{"compound": "Mo-substituted In2O3 (Ia-3, 6.25% of the In sublattice, dopant concentration 1.9×10²¹ cm⁻³)", "system": "neutral dopant in a periodic supercell, site coordinated by 6 O, undoped r2SCAN lattice parameters, site symmetry -3, without SOC", "method": "LAK on r2SCAN geometries", "remark": "not checked against measurements; another form is close in energy, and other methods may prefer it; dopant states pin the Fermi level, so the carrier count is an estimate", "Fermi energy measured from the bottom of the conduction band for rigid filling of the undoped host bands with as many electrons [eV]": 0.359, "electronic density of states at E_F from the undoped band structure, rigidly filled with the same number of conduction electrons [per eV per cm³]": 5.3e+20}
{"compound": "β-Ga2O3 (C2/m) containing Sn_Ga defects at 6.3×10²⁰ cm⁻³ (1.67% of all Ga sites)", "system": "neutral dopants periodically arranged on C_s sites with 6-fold oxygen coordination, undoped lattice constants from r2SCAN, SOC omitted", "method": "TASK on r2SCAN geometries", "remark": "not checked against measurements", "Fermi energy measured from the bottom of the conduction band in the dopant-free host with as many added electrons and a uniform neutralizing background [eV]": 0.776}
{"compound": "bulk GaAs (F-43m) in which 3.12% of the gallium sites are occupied by germanium (impurity density 6.9×10²⁰ cm⁻³)", "system": "without spin-orbit coupling, periodic arrangement of neutral dopant atoms, undoped bulk r2SCAN cell dimensions", "method": "r2SCAN meta-GGA", "remark": "not checked against measurements", "Fermi energy measured from the bottom of the conduction band for rigid filling of the undoped host bands with as many electrons [eV]": 0.747, "electronic density of states at E_F from the undoped band structure, rigidly filled with the same number of conduction electrons [per eV per cm³]": 3.3e+21}
{"compound": "P-doped Si3Ge (P-4m2, 6.25% of Ge sites substituted, 7.5×10²⁰ cm⁻³)", "system": "ordered alloy phase, periodic dopants in the neutral charge state, undoped r2SCAN lattice vectors, spin-orbit effects omitted", "method": "TASK on r2SCAN geometries", "remark": "not checked against measurements", "Fermi energy measured from the bottom of the conduction band for rigid filling of the undoped host bands with as many electrons [eV]": 0.456, "electronic density of states at E_F from the undoped band structure, rigidly filled with the same number of conduction electrons [per eV per cm³]": 4e+21}
{"compound": "bulk InP (F-43m) in which 3.7% of the indium sites are occupied by silicon (impurity density 7.3×10²⁰ cm⁻³)", "system": "ordered neutral dopants, r2SCAN+rVV10 lattice parameters of the pristine host, spin-orbit coupling neglected", "method": "r2SCAN meta-GGA", "remark": "not checked against measurements", "Fermi energy measured from the bottom of the conduction band for rigid filling of the undoped host bands with as many electrons [eV]": 0.949, "electronic density of states at E_F from the undoped band structure, rigidly filled with the same number of conduction electrons [per eV per cm³]": 4.5e+21}
{"compound": "As-doped 4H-SiC (P6₃mc, 1.56% of C sites substituted, 7.6×10²⁰ cm⁻³)", "system": "neutral dopant in a periodic supercell, hexagonal site with 4 Si neighbors, undoped r2SCAN lattice parameters, 3m site symmetry, without SOC", "method": "LAK on r2SCAN geometries", "remark": "not checked against measurements; another form is close in energy, and other methods may prefer it", "Fermi energy measured from the bottom of the conduction band in the dopant-free host with as many added electrons and a uniform neutralizing background [eV]": 0.285}
{"compound": "3C-SiC (space group F-43m) with 1.56% of the Si atoms replaced by Bi (7.6×10²⁰ cm⁻³)", "system": "without spin-orbit coupling, periodic arrangement of neutral dopant atoms, undoped bulk r2SCAN cell dimensions", "method": "LAK on r2SCAN geometries", "remark": "not checked against measurements", "Fermi energy measured from the bottom of the conduction band for rigid filling of the undoped host bands with as many electrons [eV]": 0.410, "electronic density of states at E_F from the undoped band structure, rigidly filled with the same number of conduction electrons [per eV per cm³]": 3e+21}
{"compound": "ZnO (space group P63mc) doped with 1.2×10²¹ cm⁻³ F (2.78% of the O sublattice)", "system": "without spin-orbit coupling, periodic arrangement of neutral dopant atoms, undoped bulk r2SCAN cell dimensions", "method": "r2SCAN meta-GGA", "remark": "not checked against measurements", "Fermi energy measured from the bottom of the conduction band in the dopant-free host with as many added electrons and a uniform neutralizing background [eV]": 1.222}
{"compound": "Ge (Fd-3m) with Te on 1.56% of the Ge sites (6.8×10²⁰ cm⁻³)", "system": "periodic array of neutral dopants, at the undoped r2SCAN lattice, no spin-orbit coupling, conduction band edge taken at L", "method": "LAK on r2SCAN geometries", "remark": "not checked against measurements", "Fermi energy measured from the bottom of the conduction band for rigid filling of the undoped host bands with as many electrons [eV]": 0.487, "electronic density of states at E_F from the undoped band structure, rigidly filled with the same number of conduction electrons [per eV per cm³]": 7.5e+21}
{"compound": "bulk InP (F-43m) in which 3.7% of the phosphorus sites are occupied by tellurium (impurity density 7.3×10²⁰ cm⁻³)", "system": "ordered neutral dopants, r2SCAN+rVV10 lattice parameters of the pristine host, spin-orbit coupling neglected", "method": "r2SCAN meta-GGA", "remark": "not checked against measurements; the sampled k-points may miss some valleys", "Fermi energy measured from the bottom of the conduction band in the dopant-free host with as many added electrons and a uniform neutralizing background [eV]": 0.945}
{"compound": "Si3Ge (P-4m2) with Sb on 3.12% of the Ge sites (3.8×10²⁰ cm⁻³)", "system": "ordered alloy, periodic array of neutral dopants, at the undoped r2SCAN lattice, no spin-orbit coupling", "method": "LAK on r2SCAN geometries", "remark": "not checked against measurements; the sampled k-points may miss some valleys", "E_F − E_C [eV]": 0.276}
{"compound": "GaAs (F-43m) with S on 6.25% of the As sites (1.4×10²¹ cm⁻³)", "system": "periodic array of neutral dopants, at the undoped r2SCAN lattice, no spin-orbit coupling", "method": "LAK on r2SCAN geometries", "remark": "not checked against measurements; the Fermi level is uncertain; the sampled k-points may miss some valleys", "E_F − E_C [eV]": 0.801}
{"compound": "SnO2 (P42/mnm) with W on 3.12% of the Sn sites (8.6×10²⁰ cm⁻³)", "system": "periodic array of neutral dopants, at the undoped r2SCAN lattice, no spin-orbit coupling", "method": "LAK on r2SCAN geometries", "remark": "not checked against measurements", "Fermi energy measured from the bottom of the conduction band for rigid filling of the undoped host bands with as many electrons [eV]": 1.074, "electronic density of states at E_F from the undoped band structure, rigidly filled with the same number of conduction electrons [per eV per cm³]": 1.5e+21}
{"compound": "Ti-substituted In2O3 (Ia-3, 6.25% of the In sublattice, dopant concentration 1.9×10²¹ cm⁻³)", "system": "neutral dopant in a periodic supercell, site coordinated by 6 O, undoped r2SCAN lattice parameters, site symmetry 2, without SOC", "method": "HSE06 on r2SCAN geometries", "remark": "not checked against measurements; another form is close in energy, and other methods may prefer it", "Fermi energy measured from the bottom of the conduction band for rigid filling of the undoped host bands with as many electrons [eV]": 1.708, "electronic density of states at E_F from the undoped band structure, rigidly filled with the same number of conduction electrons [per eV per cm³]": 2.3e+21}
{"compound": "ZnO (space group P63mc) with 2.08% Mo occupancy of the Zn sites (8.8×10²⁰ Mo atoms per cm³)", "system": "without spin-orbit coupling, periodic arrangement of neutral dopant atoms, undoped bulk r2SCAN cell dimensions", "method": "TASK on r2SCAN geometries", "remark": "not checked against measurements", "Fermi energy measured from the bottom of the conduction band for rigid filling of the undoped host bands with as many electrons [eV]": 1.400, "electronic density of states at E_F from the undoped band structure, rigidly filled with the same number of conduction electrons [per eV per cm³]": 2.5e+21}
{"compound": "Si (Fd-3m) with As on 0.781% of the Si sites (3.9×10²⁰ cm⁻³)", "system": "periodic array of neutral dopants, at the undoped r2SCAN lattice, no spin-orbit coupling", "method": "r2SCAN meta-GGA", "remark": "not checked against measurements", "E_F − E_C [eV]": 0.156}